Si(001)-(2×1) with all other surface sites capped by Cl, reaction SiH3CH3(g) → SiH2CH3* + H* (dissociative adsorption) at the two atoms of one dimer (bare Si and bare Si), 2.36 nm² cell; HSE06-D3(BJ)//r²SCAN+rVV10 with a CCSD(T) cluster correction (remark: not checked against measurements); E_ads of the unreacted molecule (negative = bound) -0.75 eV; reaction energy relative to the separated reactants -2.51 eV
OH-terminated α-cristobalite SiO2(101), 4.9 single SiOH/nm², reaction O-AlEt2* + NH3 → O-AlEt(NH2)* + C2H6 (co-reactant's ligand exchange; following O-H* + AlEt3 → O-AlEt2* + C2H6; the grafted Al is bonded to one O and one OH of the surface), 1.63 nm² cell; ωB97M-V//r²SCAN+rVV10 (remark: not checked against measurements); E_ads of the unreacted molecule (negative = bound) -1.00 eV; reaction energy from separated reactants to separated products -0.47 eV; energy of the separated products relative to the separated reactants, at the best site found -1.22 eV; energy of the adsorbed products relative to the separated reactants, before desorption -0.81 eV; desorption energy of the gaseous product 0.34 eV